First-principles data

Calculations on Na₂Cs₃Cl₅ (P4/mmm, tetragonal) with r2SCAN+rVV10 yield a crystal density of 2.99 g/cm³, an E_hull (compound itself excluded from the hull) of 121 meV/atom and an energy of cohesion of 3.26 eV per atom.